Calculated properties

PdRhRuTa in Pmmm
functional: DFT-r2SCAN
C44: 176 GPa
C55: 188 GPa
C66: 199 GPa

Br6GaNa2Sc in R3
functional: r2SCAN+rVV10
average volume per atom: 30 A^3/atom

GaIr4Si3Y2 in P-4m2
functional: DFT-r2SCAN
number of 4d electrons per yttrium atom in filled states: 2.0
E_F-referenced center of mass of the occupied Y 4d partial DOS: -2.99 eV
number of 5d electrons per iridium atom in filled states: 8.1
E_F-referenced center of mass of the occupied Ir 5d partial DOS: -3.36 eV
number of 4s electrons per gallium atom in filled states: 1.1
E_F-referenced center of mass of the occupied Ga 4s partial DOS: -7.47 eV

AuPd2Zr2 in Cmcm
functional: DFT-r2SCAN
ħω_p: 3.39 eV
square root of the mean-square Fermi velocity: 3.86 ×10⁵ m/s
figure of merit ρ_0λ: 18.0 ×10⁻¹⁶ Ω m²
ω_p,min: 3.34 eV
highest plasma frequency ω_p in any direction: 3.44 eV
best-axis ρλ: 16.2 ×10⁻¹⁶ Ω m²

C7H5CdN3S2 in P2_1/c
functional: r2SCAN+rVV10
calculated direct-gap volume deformation potential a_V: 1.31 eV
bulk modulus: 14.5 GPa

C6H18I6N2Pb in P2_1/c
functional: DFT-HSE06
calculated E_g: 2.9 eV

Cu2Pt3Y in P6/mmm
functional: DFT-r2SCAN
ρλ along the worst axis: 14.7 ×10⁻¹⁶ Ω m²

Au2Cs2Se3 in C2/c
functional: r2SCAN+rVV10
number of 5p electrons per cesium atom in filled states: 6.0
centre of gravity of the occupied Cs 5p states with respect to the top of the valence band: -8.29 eV
number of 5d electrons per gold atom in filled states: 9.6
centre of gravity of the occupied Au 5d states with respect to the top of the valence band: -3.16 eV
number of 4p electrons per selenium atom in filled states: 4.6
centre of gravity of the occupied Se 4p states with respect to the top of the valence band: -2.25 eV